| Crystal | Symmetry | Case | Theory | Work function [eV] | experiment |
|---|---|---|---|---|---|
| Al₃Co₄Fe | P4/mmm | (110) surface plane | DFT-r2SCAN | 4.88 | - |
| Nb₂TaC₃ | Immm | (010) surface plane | DFT-r2SCAN | 3.62 | - |
| MnRh5Zn6 | Immm | (112) surface | DFT-r2SCAN | 4.27 | - |
| Sn₄Cu₈Ca₃ | P6₃mc | (10-10) surface plane | DFT-r2SCAN | 2.90 | - |
| Pt₃TiSc₂ | P4/mmm | (103) surface plane | DFT-PBEsol | 3.81 | - |
| dizirconium carbide (Zr₂C) | P-3m1 | (01-13) surface plane | DFT-r2SCAN | 3.52 | - |
| Heusler LiNi2Ge | Fm-3m | (110) surface, no spin | DFT-r2SCAN | 4.05 | - |
| Co4Ni | I4/m | (231) surface | DFT-r2SCAN | 4.64 | - |
| NiGeSb | P2₁/c | (010) surface plane, ISPIN = 1 | RPBE | 4.36 | - |
| AlB2-type ZrB2 | P6/mmm | (11-22) surface | DFT-r2SCAN | 3.73 | ZrB2 (P6/mmm): work function 3.67 eV (extrapolated to 0 K; increases linearly with temperature, thermionic emission) |
| Au₃La₂Ge | Fmmm | (101) surface plane | DFT-r2SCAN | 3.06 | - |
| WScSi | P-62m | (10-10) surface plane | DFT (LDA) | 3.83 | - |
| Au₄HfMg | C2/m | (11-1) surface plane | DFT-r2SCAN | 4.26 | - |
| Al₂Pd₃Hf₃ | Cmcm | (130) surface plane | DFT-r2SCAN | 4.48 | - |
| InRh₂Ba₂ | C2/c | (20-1) surface plane | r2SCAN+rVV10 | 2.77 | - |
| B2 PtSc | Pm-3m | (221) surface plane | DFT-r2SCAN | 3.38 | - |
| Al₅Ni₂Ca | Immm | (121) surface plane, ISPIN = 1 | DFT-r2SCAN | 4.11 | - |
| Ir₃Fe₄ | C2/m | (11-1) surface plane | DFT-r2SCAN | 4.24 | - |
| Ga₂Mg₃Ge₃ | Pnma | (001) surface plane, alternative termination | DFT-r2SCAN | 3.79 | - |
| Al₂Pd₁₃ | P-1 | (-211) surface plane | DFT-PBEsol | 5.19 | - |
| AgRhMg₂ | P4/mmm | (103) surface plane | DFT-r2SCAN | 3.85 | - |
| Ta₂Ti₃C₄ | C2/m | (31-2) surface plane | DFT-r2SCAN | 4.01 | - |
| Sc₂SiS | I4₁/amd | (001) surface plane | DFT-r2SCAN | 4.17 | - |
| molybdenum triboride (MoB₃) | R-3m | (10-12) surface plane | DFT-PBEsol | 5.10 | - |